## h-BN, uniaxial ε_[1-100] = +3%, ε_⊥ = 0
HSE06@PBE results
calculated bandgap: 4.64 eV
observed: unstrained BN (hexagonal, P63/mmc): band gap = 6.4 eV (approximate)